Simulation summary

B2 RuHf, (110)-oriented surface, 11.4 Å film
functional: PBEsol
work function φ: 4.44 eV

HgZn2SeTe2 in P3m1
functional: PBEsol
E$_{form}$: -0.33 eV atom⁻¹

ordered Ge$_{0.7}$Si$_{0.3}$ in Cm, neutral missing Ge atom ($\mathrm{v_{Ge}}$) (site 6 of 7), 30-atom cell, Si-rich
functional: LDA
remark: doubtful: it includes the strain energy of another functional's geometry
E$_{form}$: 2.73 eV

rock-salt CsCl, substitutional Rb on the Cs site ($\mathrm{Rb_{Cs}}$), 1 in 16
functional: r²SCAN
substitution energy: 0.09 eV

Zn4SeS3 in P-43m
functional: LDA
calculated band-gap energy: 1.83 eV

ordered ZnSn$_{0.25}$Ge$_{0.25}$Si$_{0.5}$N$_2$ in P1
functional: PBE+D3
E$_{form}$: -0.58 eV atom⁻¹

Sn2S2SeTe in Cm
functional: rVV10
E$_{form}$: -0.29 eV atom⁻¹

B3 ZnO, (110)-oriented surface, 8.1 Å film
functional: HSE06@PBE
calculated band-gap energy: 2.90 eV
measured: bulk ZnO (zinc blende, F-43m): band gap 3.27 eV

SnHfS$_4$ in P2$_1$, (100)-oriented surface, 12.4 Å film
functional: HSE06@PBE
calculated band-gap energy: 1.36 eV

Ta3Nb2C5 in I4/mmm, B substituting for C (next to 4 Nb and 2 Ta), 10% B
functional: PBE
N(E) within ~0.4 eV of E$_F$: 0.331 states/eV per atom

VTiHf$_2$O$_8$ in C222
functional: PET-OMat-S (machine-learned potential)
largest normal-mode wavenumber at the simulation cell's Brillouin-zone center: 827.2 cm⁻¹

ordered In$_{0.8}$Al$_{0.2}$As in Cm
functional: PBEsol+D3(BJ)
calculated band-gap energy: 0.00 eV

Al$_4$TaTi in Amm2, (010)-oriented surface, 3.9 Å film
functional: PBEsol
work function φ: 3.94 eV

AlAs, (110) thin film, about 14 Å thick
functional: revTPSS
conduction band minimum below the vacuum level: 4.50 eV

ordered LaIn$_{0.5}$Ga$_{0.5}$O$_3$ in R$\bar{3}$
functional: revPBE
harmonic mean of the directional hole effective masses: 1.775 mₑ
largest normal-mode wavenumber at the simulation cell's Brillouin-zone center: 611.9 cm⁻¹

SnFeCu$_2$S$_4$ in Fmm2, substitutional Al on the Sn site ($\mathrm{Al_{Sn}}$), 1 in 4
functional: PET-OMat-S (machine-learned potential)
substitution energy: -1.78 eV

ordered Ge$_{0.25}$Si$_{0.75}$O$_2$ in Immm, substitutional Al on the Si site ($\mathrm{Al_{Si}}$) (site 1 of 2), 1 in 9
functional: MACE-MPA-0 (machine-learned potential)
substitution energy: 0.03 eV

AuAgTi$_6$ in Fm$\bar{3}$m, neutral Ag-on-Ti antisite ($\mathrm{Ag_{Ti}}$), 32-atom cell, from the pure elements
functional: PET-OMat-S (machine-learned potential)
E$_{form}$: 0.38 eV

GaSb, (110) thin film, about 13 Å thick, with As for the outermost Sb
functional: rSCAN
conduction band minimum below the vacuum level: 4.25 eV

ordered Mg$_{0.5}$Zn$_{0.5}$O in Pmn2$_1$, substitutional Cu on the Zn site ($\mathrm{Cu_{Zn}}$), 1 in 8
functional: vdW-DF-C09
total magnetic moment per cell: 1 μB
maximum spin magnetic moment on a single atom: 0.569 μB

Ni2PAsS2 in P21, (001) surface, 11.3 Å film
functional: PBE
surface energy γ: 0.41 J m⁻²

Ni$_2$CoSi$_6$ in Immm
functional: PW91
average volume per atom: 13.2 Å³/atom

GaIn$_2$Sb$_3$ in P3m1, neutral missing In atom ($\mathrm{v_{In}}$) (site 1 of 2), 24-atom cell, from the pure elements
functional: MACE-MPA-0 (machine-learned potential)
E$_{form}$: 1.23 eV

In2Al5GaAs8 in Imm2
functional: vdW-DF-C09
remark: doubtful: it includes the strain energy of another functional's geometry
mixing energy relative to InGa$_3$As$_4$ and InAl$_3$As$_4$ in the Amm2 structure: 0.927 meV per atom

NiCu in C2/m, (100) surface, 12.1 Å film
functional: vdW-DF-C09
calculated band-gap energy: 0.00 eV

Ag$_3$Sb in Pmmn, (100)-oriented surface, 7.2 Å film
functional: PBE
work function φ: 4.57 eV

Mg$_2$AsI in P3m1, (11$\bar{2}$0)-oriented surface, 4.1 Å film
functional: SCAN
remark: doubtful: it includes the strain energy of another functional's geometry
surface energy γ: 0.41 J m⁻²

BiYO$_4$ in I4$_1$/amd, substitutional Pb on the Y site ($\mathrm{Pb_{Y}}$), 1 in 4
functional: r²SCAN
substitution energy: 7.83 eV

SnGe$_2$O$_6$ in C2
functional: PBEsol
calculated band-gap energy: 2.57 eV

SnHfS$_2$Se$_2$, substitutional Sb on the Sn site ($\mathrm{Sb_{Sn}}$) in a sheet, 16.7% Sb
functional: PBEsol
remark: doubtful
N(E) within ~0.4 eV of E$_F$: 0.150 states/eV per atom

MgKSb in P4/nmm
functional: PBEsol
static relative permittivity: 12.5

TiP in P63/mmc, (11-20) surface, 5.2 Å film
functional: PBEsol
N(E) within ~0.2 eV of E$_F$: 0.593 states/eV per atom